| compound | symmetry | theory | percentage of the positive CTE contribution offset by negative-Grüneisen modes at room temperature (r2SCAN) [%] | direction-averaged CLTE at room temperature (full QHA with r2SCAN) [×10⁻⁶ K⁻¹] | mean thermal pressure coefficient over 300–1000 K (r2SCAN) [MPa/K] |
|---|---|---|---|---|---|
| Y2ZrN3 | P-3m1, no. 164 | DFT-r2SCAN | 0.00 | 7.7 | 5.01 |